1. monoclinic CoSr2F6 (1 0 0) surface (P2_1/c), F-terminated, with Sr, F and F beneath, from the bulk band edges: r2SCAN+U electron affinity 1.53 eV
2. orthorhombic GaCuTeSe (1 0 1) surface (I2_12_12_1), Te-terminated, with Ga beneath, from the bulk band edges: r2SCAN+rVV10 electron affinity 4.34 eV